* CH3OH adsorbed on a (0001) ruthenium surface already carrying 2.5 acetylacetonate groups per square nanometer, 1.59 nm² cell, acac: acetylacetonate: optB88-vdW//rev-vdW-DF2 (remark: the same calculation in rev-vdW-DF2 missed its lab check on clean surfaces) energy of adsorption (negative = exothermic) -0.89 eV
* IrO2* on Ir(100): optB88-vdW//rev-vdW-DF2 (remark: the same calculation in rev-vdW-DF2 missed its lab check) energy of adsorption (negative = exothermic) -4.91 eV, E_form (ref. Ir(s), H2O(g), H2(g)) 1.11 eV